Simulation summary

α-boron oxide by DFT (r2SCAN) => maximum thickness-extensional electromechanical coupling k_t² 0.5 %, highest longitudinal piezoelectric charge constant 1.5 pC/N, piezoelectric coefficient e_33 along the direction of its maximum 0.20 C/m², maximum e31,f 0.27 C/m², maximum longitudinal piezoelectric voltage coefficient 33.0 mV m/N, maximum energy harvesting figure of merit e31,f²/ε 1.7 GPa